uncovered (111) face of copper, Cd atom (in CH3Cd; bonded to C, and to 3 Cu of the surface) of reacted CdMe2 (split into CH3Cd (on Cu) and CH3 (on Cu)), θ = 1.14 nm⁻²; RPBE ΔSCF on r²SCAN+rVV10 geometries (remark: its lab check passed, but had no case like this; its calibration, in a metal, may not carry over; other products may be lower); EB(Cd 3d5/2) (EF = 0, calibrated to one experimental line): 404.71 eV